reactant complex of the gas-phase protolysis Nb(N(CH3)2)5 + H2O2 → Nb(N(CH3)2)4(OOH) + HN(CH3)2, total electron spin 0 by ωB97X-D3(BJ) -> r_Nb–N (bond cleaved in the reaction) 2.13 Å, MBO(Nb–N) for the bond broken during the reaction 0.66, r_H–O (bond cleaved in the reaction) 1.01 Å, MBO(H–O) for the bond broken during the reaction 0.87, niobium–oxygen distance for the bond that the reaction forms 2.52 Å, Mayer bond order for the niobium–oxygen bond established in the course of the reaction 0.42
the gas-phase protolysis Nb(NH2)2F3 + NH3 → Nb(NH2)3F2 + HF by ωB97X-D3(BJ) -> new Nb–N bond length in the first product 1.98 Å, Mayer bond order (MBO) of the newly formed Nb–N bond in the first product 1.06, net atomic charge of Nb in the first product by Hirshfeld partitioning 0.96 e, length of the newly formed H–F bond in the second product 0.93 Å, Mayer's bond order for the new hydrogen-fluorine bond in the second-listed product 0.97